Computed values

Task: estimate the HSE06 result for an interstitial C atom close to the interface between SiO2 and 4H-SiC(11-20) (depth 0.7 Å in 4H-SiC (interface 2), coordination 1C+3Si for q = +2, 1C+3Si for q = -2) (remark: one site in one model; the defect moves or rebonds away from this site).
Answer: net spin moment (charge state -1) 1 μB, length of the C atom's shortest bond, to C (charge state -1) 1.579 Å, intrinsic atomic orbital (IAO) charge of the C atom (charge state -1) -0.79 e and largest Hirshfeld spin of one atom, on C (charge state -1) 0.58 μB

Task: estimate the r²SCAN+rVV10 result for an individual B atom on a defect-free, free-standing trigonal prismatic (1H) MoS2 monolayer (as landed) (remark: bonds of the sheet break open).
Answer: net spin moment 1 μB

Q: What does HSE06 give for an O vacancy with added S near the interface of amorphous Al2O3 on amorphous InGa3Zn2O8 (0.3 Å into the amorphous InGa3Zn2O8 from interface 1) (remark: one site in one model; the passivant doesn't stay bonded at the defect; its depth differs with its charge)?
A: The net spin moment (charge state +5) is 1 μB, the length of the S atom's shortest bond, to O (charge state +5) is 1.502 Å, the intrinsic atomic orbital (IAO) charge of the S atom (charge state +5) is 1.25 e and the largest Hirshfeld spin of one atom, on S (charge state +5) is 0.50 μB.

Task: estimate the HSE06 result for a V_N–F complex near the Si3N4/polar Al0.25Ga0.75N interface (within Al0.25Ga0.75N at 3.9 Å from interface 1, formed by Si3N4 and the metal-polar (0001) surface of Al0.25Ga0.75N) (remark: one site in one model).
Answer: net spin moment (charge state 0) 0.00 μB, length of the F atom's shortest bond, to Ga (charge state 0) 1.866 Å and intrinsic atomic orbital (IAO) charge of the F atom (charge state 0) -0.46 e

Q: What does HSE06 give for W on Ga's site with added H near the interface of amorphous Al2O3 on β-Ga2O3(-201) (depth 7.0 Å in β-Ga2O3 (from interface 1)) (remark: one site in one model; the passivant doesn't stay bonded at the defect; its depth differs with its charge)?
A: The net spin moment (charge state +4) is 0.00 μB.

Task: estimate the HSE06 result for Zn on Si's site near the interface of amorphous SiO2 on amorphous InGaZnO4 (5.3 Å into the amorphous SiO2 from interface 1, at a site bonded to 4 O) (remark: one site in one model).
Answer: net spin moment (charge state -2) 0.00 μB, length of the Zn atom's shortest bond, to O (charge state -2) 1.881 Å and intrinsic atomic orbital (IAO) charge of the Zn atom (charge state -2) 1.54 e

Q: What does HSE06 give for substitutional W on an Ga site near the amorphous Al2O3/amorphous InGaZnO4 interface (at a depth of 0.6 Å in amorphous InGaZnO4 from interface 2, 5-fold coordinated by O) (remark: one site in one model)?
A: The net spin moment (charge state +2) is 1 μB, the length of the W atom's shortest bond, to O (charge state +2) is 1.804 Å, the intrinsic atomic orbital (IAO) charge of the W atom (charge state +2) is 1.85 e and the largest Hirshfeld spin of one atom, on W (charge state +2) is 0.74 μB.

Q: What does HSE06 give for an O interstitial defect near the Al2O3–Al0.25Ga0.75N(0001) interface (5.4 Å into the Al0.25Ga0.75N from interface 2, the N face, (000-1), of Al0.25Ga0.75N against Al2O3, bonded to 2 Al + 2 Ga at charge +2, bonded to 2 Al + 1 N at charge 0) (remark: one site in one model; the defect moves or rebonds away from this site)?
A: The net spin moment (charge state +1) is 1 μB, the length of the O atom's shortest bond, to Al (charge state +1) is 1.904 Å, the intrinsic atomic orbital (IAO) charge of the O atom (charge state +1) is -0.77 e and the largest Hirshfeld spin of one atom, on N (charge state +1) is 0.50 μB.

Task: estimate the HSE06 result for Al on Ga's site near the interface of pseudomorphic Al0.25Ga0.75N on GaN(0001) (1.6 Å into the GaN from interface 2, the N face, (000-1), of GaN against Al0.25Ga0.75N, at a site bonded to 4 N) (remark: one site in one model).
Answer: net spin moment (charge state 0) 0.00 μB, length of the Al atom's shortest bond, to N (charge state 0) 1.895 Å and intrinsic atomic orbital (IAO) charge of the Al atom (charge state 0) 1.08 e

Task: estimate the HSE06 result for the nitrogen vacancy with added oxygen near the interface between Si3N4 and (001) silicon (in the amorphous Si3N4, 0.3 Å away from interface 1) (remark: one site in one model; the defect moves or rebonds away from this site).
Answer: net spin moment (charge state 0) 1 μB, length of the O atom's shortest bond, to Si (charge state 0) 1.587 Å, intrinsic atomic orbital (IAO) charge of the O atom (charge state 0) -0.90 e and largest Hirshfeld spin of one atom, on Si (charge state 0) 0.24 μB

Task: estimate the HSE06 result for an O vacancy with 2 N in place of 2 O beside it near the interface of orthorhombic HfO2(100) on amorphous SiO2 (orthorhombic HfO2 side, distance to interface 1 = 0.7 Å) (remark: one site in one model; involves a charge at which two N have bonded as N2 or its anion; the defect moves or rebonds away from this site).
Answer: net spin moment (charge state +3) 1 μB and largest Hirshfeld spin of one atom, on N (charge state +3) 0.40 μB

Task: estimate the HSE06 result for Zr on Pt's site in free-standing monolayer 1T-PtSe2 (remark: such sites, shapes and spins missed their lab check).
Answer: net spin moment (charge +1) 1 μB, distance from the Zr atom to its nearest neighbour, Se (charge +1) 2.56 Å, Bader charge of the Zr atom (charge +1) 2.00 e, net spin moment (charge 0) 0.0 μB, distance from the Zr atom to its nearest neighbour, Se (charge 0) 2.61 Å and Bader charge of the Zr atom (charge 0) 2.07 e